ordered Zn0.75Hg0.25Se [P-43m, No. 215] | SCAN0 (remark: doubtful: it includes the strain energy of another functional's geometry) | energy of mixing from ZnSe and HgSe in the F-43m structure 11.95 meV/atom